Calculated properties

Task: estimate the RPBE//r²SCAN+rVV10 result for the reconstructed C54 TiSi2(001) slab with 15.3 Br per nm² adsorbed (1.57 nm² slab cell) (remark: a lower structure may exist; a rebuilt layer, which a real surface needn't reach; r2SCAN+rVV10's magnetism here may be an artefact).
Answer: work function 4.58 eV and change in work function from the unmodified surface 0.28 eV

Task: estimate the r²SCAN result for an In atom (bonded to 4 O and 1 H; to 5 O without the defect; 1.91 Å from the defect) at an O vacancy holding one H (charge +1; as H on metal; the missing O was bonded to 3 In and 1 Ga; nearest metals In at 2.0 Å, In at 2.1 Å, Ga at 2.1 Å, In at 2.7 Å and Ga at 3.7 Å) in amorphous indium gallium oxide with an atomic In:Ga ratio of 3:1 (remark: such values missed their lab check, which had only other elements; a learned potential made the glass).
Answer: quadrupole coupling C_Q of ¹¹⁵In 133 MHz and field-gradient asymmetry η 0.81

Q: What does r²SCAN ΔSCF on HSE06 geometries give for a Si atom (bonded to 2 N at 1.79 to 1.82 Å, 1 Si at 2.33 Å and 1 Ga at 2.40 Å; 1.1 Å from the defect's centre; 1.6 Å into the amorphous Si3N4 from the interface at the metal face (0001) of Al0.25Ga0.75N) at an N vacancy (charge -1; 1.2 Å into the amorphous Si3N4 from the interface at the metal face (0001) of Al0.25Ga0.75N) in a stack of Si3N4/Al0.25Ga0.75N system (polar Al0.25Ga0.75N orientations) (remark: atoms' shifts narrowly missed their lab check; one small model of the interface; the frozen core made Si's shifts 12% too large in test molecules)?
A: The core-level Si 2p binding-energy shift (relative to the mean line inside the amorphous Si3N4 without the defect) is -2.15 eV.

Task: estimate the binary-encounter-Bethe (BEB) theory on Hartree-Fock orbitals with an ωB97M-V threshold result for gaseous Ti(NHMe)(NMe2)3 (name: tris(dimethylamido)(methylamido)titanium) (remark: not checked against measurements).
Answer: peak total electron-impact ionization cross section 32.1 Å² and electron energy at the peak of the ionization cross section 76 eV

Task: estimate the ωB97X-D3(BJ) result for the gas-phase abstraction Rh(acac)(cod) + CH3 → Rh(CH3C(O)CHC(CH2)O)(cod) + CH4 (acac: acetylacetonate, cod: 1,5-cyclooctadiene).
Answer: Hirshfeld charge on the Rh in the first product 0.34 e, C-H distance (new bond in the second product) 1.10 Å, C-H Mayer bond order (new bond in the second product) 1.00 and Hirshfeld charge on the C in the second product -0.17 e

Task: estimate the HSE06 result for interstitial hydrogen in amorphous indium tin zinc oxide (In:Sn:Zn = 3:1:2) (remark: a learned potential made the glass; probably too shallow; leaves out levels buried in the valence band).
Answer: standard deviation over sites of the filled Kohn-Sham level of H (charge -1) 0.16 eV

Q: What does RPBE-D3//r²SCAN+rVV10 give for SiH2Cl2/AlN(0001) with OH and H2O on the top-layer Al atoms in a 3:1 ratio (coverage 1.00 per nm², reacted: split into SiH2Cl (on O) and Cl (unbound), 1 Si-Cl bond opened) (remark: not checked against measurements; the slab has an unscreened polarization field; the surface is metastable, as it has a lower form; other products may be lower)?
A: The reactive adsorption energy from the gas (negative if exothermic) is -0.96 eV.

Task: estimate the ωB97M-V without VV10//ωB97X-D3(BJ) result for gaseous ScCl3(py) (name: trichloro(pyridine)scandium).
Answer: dipole moment 8.58 D

Q: What does PBE0-D3(BJ)/SMD//B3LYP-D4 with no outer waters give for the aqueous equilibrium [Ce(H2O)8]³⁺ + C2H6O7P2²⁻ ⇌ [Ce(C2H6O7P2)(H2O)6]⁺ + 2 H2O (ligand, in any protonation state: 1-hydroxyethane-1,1-diphosphonate) (remark: the same calculation in ωB97M-V/SMD missed its lab check; the method's mean absolute error on like measurements is 10.0 log units)?
A: The log10 of the binding constant at 25 °C is 15.4.

Task: estimate the PBEsol ΔSCF on r²SCAN+rVV10 geometries result for an N atom (in C6H18N3Sn; bonded to 2 C and Sn; one of 3 alike) of the adsorbed product of the step O-H* + Sn(NMe2)4 → O-Sn(NMe2)3* + HNMe2 on OH-terminated amorphous SiO2 (4.1 OH nm⁻²) (surface coverage 0.69 nm⁻²) (remark: its lab check passed, but had no case like this; one small patch, and a learned potential made the glass; the surface is metastable, as it has a lower form; the product may have lower forms).
Answer: core-level N 1s binding energy (from the vacuum level of the adsorbate-free surface, calibrated to one measured line) 404.12 eV

Task: estimate the G0W0@ωB97X-D3(BJ)//ωB97X-D3(BJ) result for gaseous Fe(allyl) (name: (allyl)iron) (remark: not checked against measurements; a ground state's spin is unsure).
Answer: binding energy of occupied level 19 (counted from the highest, with levels of like energy grouped) 16.6 eV, binding energy of occupied level 20 (counted from the highest, with levels of like energy grouped) 18.9 eV, binding energy of occupied level 21 (counted from the highest, with levels of like energy grouped) 21.8 eV and binding energy of occupied level 22 (counted from the highest, with levels of like energy grouped) 25.5 eV

Q: What does RPBE on r²SCAN geometries give for Zr diffusion via vacancies in hexagonal Ti2AlC (space group P6_3/mmc, hexagonal) (on the Al sublattice, in a pair with one Al vacancy) (remark: the same calculation in r2SCAN missed its lab check; an upper bound; diffusion in real samples may be far faster)?
A: The activation energy of diffusion with equilibrium vacancies (against bulk Al) is 3.60 eV.

Task: estimate the PBEsol result for Bi diffusing along the Rh(111)/TiN(111) CSL interface (Ti termination) (16:13 heterointerface supercell, azimuthal angle 13.9°, misfit strain of -0.4% and -0.4% accommodated in TiN) (remark: the same calculation in r2SCAN missed its lab check; an idealized interface).
Answer: energy of the substitutional Bi above the most stable state of Bi there 0.00 eV and energy of the pair of substitutional Bi and a vacancy on Rh sites above the most stable state of Bi there 1.04 eV

Q: What does HISS give for Sb on Al's site in rhombohedral LaAlO3 (space group R-3c) (net spin 0 μB at charge +2 and 1 μB at charge +1) (remark: one charge is never the lowest (negative U); this method missed its lab check)?
A: The transition level above valence band (+2/+1) is 5.82 eV and the transition level below conduction band (+2/+1) is 0.34 eV.

Task: estimate the HSE06 result for an O vacancy near the interface of SiO2 on Si3N4 (model 2) (z = 0.6 Å into a-SiO2 (z = 0 at interface 1), bonding neighbors: 2 Si) (remark: one site in one model).
Answer: net spin moment (charge state +1) 1 μB, shortest distance across the vacancy, Si-Si (charge state +1) 3.49 Å and largest Hirshfeld spin of one atom, on Si (charge state +1) 0.63 μB

Task: estimate the rev-vdW-DF2 result for the reaction Pt(CH3)2(CO)2* → Pt(CH3)(CO)2* + CH3* on Si-terminated PtSi(011) (axes b < a < c) precovered with 3.8 CH3 per nm² (slab cell with a surface area of 1.58 nm²).
Answer: Pt-C distance in the transition state (breaking bond) 2.32 Å, magnitude of the transition state's imaginary frequency (rigid slab) 130 cm-1, net Bader charge on the adsorbate in the transition state -1.12 e and zero-point correction to the forward barrier -0.02 eV

Task: estimate the ωB97M-V/C-PCM//B3LYP-D4 result for HF2⁻/NH4⁺ attack on the Si–O bond of Si(NH2)3–OSiH3 (SiON cluster model) in water (3 extra explicit H2O, [preassociated etchant] = 1 M, associative mechanism) (remark: this method missed its lab check; probably overstates the barrier, as another protonated group would leave first).
Answer: Gibbs energy barrier at 25 °C (largest rise from the reactants or any minimum reached first, even off the path) 93.9 kJ/mol and log10 of the Eyring rate per bond in s⁻¹ (25 °C, 1 mol/L of preassociated etchant) -3.7

Task: estimate the PBEsol ΔSCF on r²SCAN+rVV10 geometries result for a surface O atom (bonded to 3 Zr, and to Hf of the adsorbate; 0.9 Å below the adsorbate-free surface's top heavy atom) beside intact adsorbed HfF4 on hydroxylated monoclinic ZrO2(-111), with 4.5 bridging OH per nm² (coverage 0.75 per nm²) (remark: its lab check passed, but had no case like this; a bond of the surface opens).
Answer: core-level O 1s binding energy (from the vacuum level of the adsorbate-free surface, calibrated to one measured line) 535.01 eV and core-level O 1s binding-energy shift (relative to the substrate's own line) 0.18 eV

Task: estimate the PBEsol result for Pbcn-phase HfO2 with Be substituting 3.12% of the cations, compensated by O vacancies at 1.56% of O sites (on a (001) polar-phase template at 0% epitaxial strain, in its own energetically favored orientation, one Hf31BeO63 quasirandom configuration) (remark: not checked against measurements).
Answer: energy relative to the polar Pca21 film 77.0 meV per formula unit

Q: What does transition-state theory with Eckart tunneling on ωB97M-V//ωB97X-D3(BJ) give for the gas-phase silylation reaction SiBr4 + SiH2Cl2 → SiHCl2SiBr3 + HBr (remark: not checked against measurements)?
A: The log10 of the reaction probability per collision (100 °C, high-pressure limit) is -42.0, the log10 of the reaction probability per collision (200 °C, high-pressure limit) is -34.2, the log10 of the reaction probability per collision (300 °C, high-pressure limit) is -29.0 and the log10 of the reaction probability per collision (400 °C, high-pressure limit) is -25.4.

Task: estimate the HSE06 ΔSCF on r²SCAN geometries result for a Zn atom (neighbours O at 2.02, 2.05, 2.06 and 2.06 Å; H at 1.74 Å; nearest metal In at 2.99 Å; 1.74 Å from the defect) at interstitial H (charge -1; as H on metal; nearest metals Zn at 1.7 Å, In at 1.8 Å, In at 2.8 Å, In at 2.8 Å and Ga at 3.4 Å) in amorphous multicomponent oxide with In, Ga and Zn cations in a mole ratio of 3:1:2 (remark: not checked against measurements; a learned potential made the glass; usually not the lowest form at this charge; without the cell's charged background, about 0.2 eV higher per unit of positive charge).
Answer: core-level Zn 2p binding-energy shift (relative to its element's mean in the defect-free film) 0.03 eV

Task: estimate the RPBE on r²SCAN geometries result for a Na_Ni center in cubic NiSi2 (space group Fm-3m, cubic) (Δμ_i ≤ 0 and vacancy E_f ≥ 0 as the only bounds on the rich limits, no limits from other compounds) (remark: not checked against measurements).
Answer: solution energy (Ni-rich, Na from bulk Na) 5.79 eV and solution energy (Si-rich, Na from bulk Na) 4.85 eV

Task: estimate the LAK on r²SCAN geometries result for a Ga atom (bonded to 4 O; 3.07 Å from the defect) at an O vacancy (charge +2; the missing O was bonded to 3 Ga; nearest metals Ga at 2.3 Å, Ga at 2.3 Å, Ga at 2.5 Å, Ga at 3.1 Å and Ga at 3.1 Å) in Ga2O3 in the amorphous phase (remark: such values missed their lab check; a learned potential made the glass).
Answer: quadrupole coupling C_Q of ⁷¹Ga -27.2 MHz

Q: What does TASK give for O on N's site with added H near the interface of pseudomorphic Al0.25Ga0.75N on GaN(0001) (3.4 Å into the Al0.25Ga0.75N from interface 1, the Ga face, (0001), of GaN against Al0.25Ga0.75N) (remark: one site in one model; one charge is only metastable; its depth differs with its charge; the same calculation in HSE06 missed its lab check)?
A: The transition level above valence band of GaN (+2/+1) is 3.13 eV.

Q: What does HSE06 on r²SCAN geometries give for an O atom (bonded to 2 Ga and 1 Zn at 1.83 to 2.05 Å) in amorphous multicomponent oxide with In, Ga and Zn cations in a mole ratio of 2:3:1 (pristine, quenched model 8) (remark: such values missed their lab check; a learned potential made the glass)?
A: The quadrupole coupling C_Q of ¹⁷O is 4.37 MHz.

Task: estimate the HSE06 on r²SCAN geometries result for substitutional Mn on the Al site at the Al core of the undissociated 60° dislocation in cubic AlAs (space group F-43m, cubic) (Burgers vector 1/2⟨110⟩, line along ⟨110⟩, glide plane (111), core structure: glide set, with a 5/7 ring and a single period, one defect per 16.1 Å of line) (remark: the same calculation in r2SCAN missed its lab check in Si; includes the potential of a charged line, which depends on the cell).
Answer: binding energy to the dislocation (positive if they attract, Fermi level 0.43 eV above the valence band) 1.25 eV and binding energy to the dislocation (positive if they attract, Fermi level 1.48 eV above the valence band) 0.66 eV

Q: What does r²SCAN with half a core hole give for an O atom (neighbours Ga at 1.95 Å (which has 4 O), Ga at 1.99 Å (4 O), Zn at 2.11 Å (5 O), In at 2.33 Å (5 O); 1.64 Å from the defect) at an O vacancy (charge +2; the missing O was bonded to 2 In, 1 Ga and 1 Zn; nearest metals Ga at 1.6 Å, Zn at 1.9 Å, In at 2.5 Å, In at 2.7 Å and In at 3.3 Å) in amorphous In-Ga-Zn oxide (In:Ga:Zn = 2:1:2) (remark: such values missed their lab check; a learned potential made the glass; includes a lasting rearrangement of the glass)?
A: The shift of the onset of the O K-edge absorption (relative to the same atom without the defect) is -1.11 eV and the shift of the centroid of the O K-edge absorption (relative to the same atom without the defect) is -0.32 eV.

Q: What does PBEsol give for an Ag adatom on Nb(110) (remark: the same calculation in r2SCAN+rVV10 missed its lab check on barriers)?
A: The hopping diffusion barrier in the easiest direction is 0.250 eV.

Task: estimate the r²SCAN ΔSCF on r²SCAN+rVV10 geometries result for a surface Zn atom (bonded to 2 S, and to O of the adsorbate; 0.4 Å below the adsorbate-free surface's top heavy atom; one of 2 alike) beside reacted O3 (split into 3 × O (on S and Zn)) on bare zinc-blende ZnS(110) (coverage 0.82 per nm²) (remark: its lab check passed, but had no case like this; other products may be lower).
Answer: core-level Zn 2p3/2 binding-energy shift (relative to the substrate's own line) 0.05 eV, initial-state part of the Zn 2p3/2 shift (relative to the substrate's own line) -0.52 eV and final-state (screening) part of the Zn 2p3/2 shift (relative to the substrate's own line) 0.57 eV

Q: What does RPBE//rev-vdW-DF2 give for the reaction Rh(CH2CHCH)* → Rh* + CH2CHCH* on Al/Rh-terminated RhAl(110) precovered with 11.9 Al per nm² (slab cell with a surface area of 1.01 nm²) (remark: this method puts whole depositions too far uphill)?
A: The reaction energy (each species adsorbed separately) is -0.69 eV.

Q: What does RPBE+D4 give for Mn substituting for Cu at the coincidence interface of Al-terminated θ-CuAl2(001) with two sheets of graphene (one solute atom per 1.08 nm², matched at 3:20 surface cells, rotated by 15°, graphene strained by 3.5% and -0.4%) (remark: not checked against measurements; an idealized interface, with no sites tried inside the graphene; its dispersion energy is unsure; its electronic state is unsure)?
A: The segregation energy from a substitutional site in bulk CuAl2 (negative if bound) (most stable site) is 0.06 eV.

Task: estimate the DD-r²SCAN result for Mg on Hf's site next to Ta on Hf's site in monoclinic HfO2 (space group P21/c) (in its lowest form at each charge) (remark: the pair may not be bound; not checked against measurements).
Answer: transition level above valence band (-2/-3) 6.12 eV, pressure coefficient of the transition level's height above the valence band (-2/-3) 33 meV/GPa and pressure coefficient of the transition level's depth below the conduction band (-2/-3) -26 meV/GPa